First-principles data

When the (100) surface of Fe2Pt2Ni5 (C2/m) (12.0 Å film) is calculated with EAM (force field), the surface formation energy is 2.4 J/m2.
When the (001) surface of Zr$_{6}$Zn$_{5}$In (Immm) (13.1 Å thick) is calculated with SevenNet-l3i5 (machine-learned potential), the surface formation energy is 1.2 J/m2.
When the (100) surface of Zn$_{5}$S$_{2}$Te$_{3}$ (I$\bar{4}$m2) (4.1 Å thick) is calculated with DFT-PBEsol, the surface formation energy is 0.3 J/m2.
When the (010) surface of ScSbTe (Pnma) (8.1 Å thick) is calculated with DFT-HSE06 (remark: doubtful: it includes the strain energy of another functional's geometry), the surface formation energy is 0.7 J/m2.
We ran PET-OMat-S (machine-learned potential) on the (101) surface of Ru$_{4}$FeIr$_{4}$ (I4/mmm) (13.6 Å thick) and found that its surface formation energy is 3.0 J/m2.
We ran DFT (LDA) on the (010) surface of AgBi2O3F (P21/m) (5.3 Å film) (remark: doubtful: it includes the strain energy of another functional's geometry) and found that its surface formation energy is 0.7 J/m2.
We ran DFT-HSE06 on the (100) surface of EuRh2Ge2 (I4/mmm) (4.1 Å film) (remark: doubtful: it includes the strain energy of another functional's geometry) and found that its surface formation energy is 1.4 J/m2.
We ran DFT (LDA) on the (11$\bar{2}$0) surface of Cs$_{3}$GaF$_{6}$ (R$\bar{3}$) (13.4 Å thick) (remark: doubtful: it includes the strain energy of another functional's geometry) and found that its surface formation energy is 0.3 J/m2.
We ran DFT-r2SCAN on the (10-10) surface of Sc3NiAl5 (P-62m) (5.8 Å film) and found that its surface formation energy is 1.6 J/m2.
We ran DFT-PBEsol on the (110) surface of La$_{2}$I$_{5}$ (P2$_{1}$/m) (7.7 Å thick) and found that its surface formation energy is 0.2 J/m2.
When the (001) surface of MnAu$_{5}$Cu$_{6}$ (Immm) (5.9 Å thick) is calculated with DFT-PBEsol, the surface formation energy is 1.4 J/m2.
When the (100) surface of Zr$_{2}$WGe$_{2}$ (P4/mbm) (10.2 Å thick) is calculated with DFT-r2SCAN, the surface formation energy is 2.4 J/m2.
We ran DFT-PBEsol on the (010) surface of MgZrRh (Pnma) (9.4 Å thick) and found that its surface formation energy is 1.5 J/m2.
When the (100) surface of La$_{5}$FeAg$_{2}$ (Pbam) (9.1 Å thick) is calculated with DFT-PBEsol, the surface formation energy is 0.7 J/m2.
We ran DFT-HSE06 on the (001) surface of TiNb$_{2}$Si$_{6}$ (C222) (19.7 Å thick) (remark: doubtful: it includes the strain energy of another functional's geometry) and found that its surface formation energy is 2.6 J/m2.
When the (11$\bar{2}$0) surface of Hf$_{4}$GePN$_{2}$ (P$\bar{6}$m2) (4.9 Å thick) is calculated with r2SCAN+SOC (remark: doubtful: it includes the strain energy of another functional's geometry), the surface formation energy is 1.8 J/m2.
We ran DFT-r2SCAN on the (10-10) surface of Fe2Co3Ge (P-3m1) (3.4 Å film) (remark: doubtful: it includes the strain energy of another functional's geometry) and found that its surface formation energy is 2.6 J/m2.
We ran HSE12s on the (100) surface of RuIr2Cu2Al4 (I-4m2) (4.0 Å film) (remark: doubtful: it includes the strain energy of another functional's geometry) and found that its surface formation energy is 0.8 J/m2.
When the (100) surface of Ag$_{7}$Cu$_{2}$ (P$\bar{1}$) (9.6 Å thick) is calculated with MACE-MPA-0 (machine-learned potential) (remark: doubtful: a label or description may not fit the structure that was computed), the surface formation energy is 0.9 J/m2.
We ran optPBE-vdW on the (11$\bar{2}$0) surface of MgHgI$_{2}$ (R$\bar{3}$m) (6.1 Å thick) (remark: doubtful: it includes the strain energy of another functional's geometry) and found that its surface formation energy is 0.2 J/m2.
We ran DFT-HSE06 on the (100) surface of SrRh$_{2}$Sn$_{2}$ (I4/mmm) (4.4 Å thick) (remark: doubtful: it includes the strain energy of another functional's geometry) and found that its surface formation energy is 1.1 J/m2.
When the (001) surface of LaNiGe2 (Cmcm) (4.2 Å film) is calculated with DFT-PBEsol, the surface formation energy is 1.3 J/m2.
When the (110) surface of NbCr (Pm$\bar{3}$m) (6.5 Å thick) is calculated with MACE-MPA-0 (machine-learned potential), the surface formation energy is 2.1 J/m2.
We ran PET-OMAD-S (machine-learned potential) on the (110) surface of RhZn (Pm-3m) (6.3 Å film) and found that its surface formation energy is 1.9 J/m2.
We ran DFT-PBEsol on the (101) surface of SrNi$_{4}$Ga$_{2}$ (I4/mcm) (10.5 Å thick) and found that its surface formation energy is 1.4 J/m2.
We ran DFT-r2SCAN on the (11$\bar{2}$0) surface of FrPbCO$_{3}$F (P$\bar{6}$m2) (13.5 Å thick) (remark: doubtful: the cells may differ in a second way, such as a distortion that only some of them made, so their differences needn't come from the stated change) and found that its surface formation energy is 0.2 J/m2.
When the (10$\bar{1}$0) surface of Au$_{3}$Ag$_{3}$Ga (P6$_{3}$/m) (13.1 Å thick) is calculated with PET-OMat-S (machine-learned potential), the surface formation energy is 0.7 J/m2.
We ran DFT-HSE06 on the (110) surface of LaY$_{3}$In$_{2}$ (Pmc2$_{1}$) (4.7 Å thick) (remark: doubtful: it includes the strain energy of another functional's geometry) and found that its surface formation energy is 1.1 J/m2.
When the (100) surface of BaAg$_{2}$AlSe$_{4}$ (I222) (10.4 Å thick) is calculated with DFT-PBEsol (remark: doubtful: a label or description may not fit the structure that was computed), the surface formation energy is 0.4 J/m2.
When the (111) surface of Sc2Ir6B (Fm-3m) (9.2 Å film) is calculated with DFT-r2SCAN, the surface formation energy is 2.6 J/m2.
When the (001) surface of strontium tellurate (SrTeO$_{4}$) (C2/c) (4.1 Å thick) is calculated with DFT (LDA) (remark: doubtful: it includes the strain energy of another functional's geometry), the surface formation energy is 0.6 J/m2.
When the (10$\bar{1}$0) surface of Pb$_{2}$Sn$_{4}$S$_{3}$Se$_{3}$ (P$\bar{3}$m1) (7.2 Å thick) is calculated with BEEF-vdW (remark: doubtful: it includes the strain energy of another functional's geometry), the surface formation energy is 0.3 J/m2.